Computed values

* V_O–H complex near the o-HfO2(100)/a-SiO2 interface, within orthorhombic-phase HfO2 at a distance of 0.7 Å from interface 1: HISS (remark: one site in one model; a metastable level in HSE06; the same calculation in HSE06 missed its lab check) transition level above valence band of orthorhombic HfO2 (+1/0) 6.37 eV, transition level above valence band of orthorhombic HfO2 (0/-1) 6.22 eV
* an O vacancy near the interface of orthorhombic HfO2(100) on amorphous Al2O3, 5.1 Å into the amorphous Al2O3 from interface 2, at a site bonded to 3 Al: HISS (remark: one site in one model; a metastable level in HSE06; the same calculation in HSE06 missed its lab check) transition level above valence band of orthorhombic HfO2 (+1/0) 3.99 eV